First-principles data

Calculations on Mo2SbS2 (No. 11) with HSE06 yield a computed band gap in the presence of spin-orbit coupling of 0.00 eV.
With HSE06, we obtain for Hg4Te3S (R3m) a computed band gap in the presence of spin-orbit coupling of 0.00 eV.
Calculations on Zr5Te8 (C2/m) with r²SCAN+rVV10 yield a computed band gap in the presence of spin-orbit coupling of 0.00 eV.
Calculations on Bi2SbSe3 (No. 164) with HSE06 yield a computed band gap in the presence of spin-orbit coupling of 0.00 eV.
With r2SCAN, we obtain for IrAu2Zn5 (I4/mmm) a computed band gap in the presence of spin-orbit coupling of 0.00 eV.
Calculations on SnTl4Se3 (No. 140) with HSE06 yield a computed band gap in the presence of spin-orbit coupling of 0.10 eV.
With r²SCAN+rVV10, we obtain for PbAc3Te2 (Immm) a computed band gap in the presence of spin-orbit coupling of 0.00 eV.
Calculations on elemental mercury (No. 166) with r2SCAN yield a computed band gap in the presence of spin-orbit coupling of 0.00 eV. Experiment gives Hg (R-3m) a band gap of 0 eV (solid, a metal, no gap).
Calculations on BiYSe (No. 129) with HSE06 yield a computed band gap in the presence of spin-orbit coupling of 0.00 eV.
With r2SCAN, we obtain for AlIr6Sc5 (No. 71) a computed band gap in the presence of spin-orbit coupling of 0.00 eV.
Calculations on plutonium oxychloride (No. 166) with r²SCAN+rVV10 yield a computed band gap in the presence of spin-orbit coupling of 0.00 eV.
With r2SCAN, we obtain for Pb3Mg5Cs2 (No. 139) a computed band gap in the presence of spin-orbit coupling of 0.00 eV.
Calculations on Ba7Te5Se (No. 63) with r²SCAN+rVV10 yield a computed band gap in the presence of spin-orbit coupling of 0.00 eV.
Calculations on IrRuSb6 (No. 12) with r²SCAN+rVV10 yield a computed band gap in the presence of spin-orbit coupling of 0.00 eV.
With r2SCAN, we obtain for Al2Au2U (No. 129) a computed band gap in the presence of spin-orbit coupling of 0.00 eV.
With r²SCAN+rVV10, we obtain for PuNp2K2Se6 (No. 12) a computed band gap in the presence of spin-orbit coupling of 0.00 eV.
With r2SCAN, we obtain for CuIrLaCa (No. 38) a computed band gap in the presence of spin-orbit coupling of 0.00 eV.
With HSE06, we obtain for Ta3InSe6 (No. 193) a computed band gap in the presence of spin-orbit coupling of 0.00 eV.
Calculations on Hg3SrCs4F12 (No. 229) with HSE06 yield a computed band gap in the presence of spin-orbit coupling of 3.30 eV.
With HSE06, we obtain for Rh2Te (No. 62) a computed band gap in the presence of spin-orbit coupling of 0.00 eV. Measurements on Rh2Te (phase not stated) find a band gap of 0 eV (a metal, no gap).
Calculations on Rh3Bi12Cl2 (Fddd) with r²SCAN+rVV10 yield a computed band gap in the presence of spin-orbit coupling of 0.00 eV.
With r2SCAN, we obtain for Hg2K2Rb2O (No. 12) a computed band gap in the presence of spin-orbit coupling of 0.00 eV.
Calculations on Ir4MgSi6 (No. 121) with HSE06 yield a computed band gap in the presence of spin-orbit coupling of 0.00 eV.
With r²SCAN+rVV10, we obtain for MnAgTe3 (No. 148) a computed band gap in the presence of spin-orbit coupling of 0.00 eV.
Calculations on BiDy3Li4S8 (No. 166) with r2SCAN (remark: 4f levels left out) yield a computed band gap in the presence of spin-orbit coupling of 2.21 eV.
Calculations on CaIn8Bi6 (R-3) with r²SCAN+rVV10 yield a computed band gap in the presence of spin-orbit coupling of 0.00 eV.
With r2SCAN, we obtain for SnGaSr2 (No. 11) a computed band gap in the presence of spin-orbit coupling of 0.00 eV.
Calculations on Sn2InSe4 (No. 122) with HSE06 yield a computed band gap in the presence of spin-orbit coupling of 0.00 eV.
With r2SCAN, we obtain for Cu2UAs2 (No. 164) a computed band gap in the presence of spin-orbit coupling of 0.00 eV.
With r2SCAN, we obtain for Ag4Te2Se (C2/m) a computed band gap in the presence of spin-orbit coupling of 0.00 eV.
Calculations on ZnPtLaGe2 (No. 119) with r2SCAN yield a computed band gap in the presence of spin-orbit coupling of 0.00 eV.
With HSE06, we obtain for AgIn2Bi (R3m) a computed band gap in the presence of spin-orbit coupling of 0.00 eV.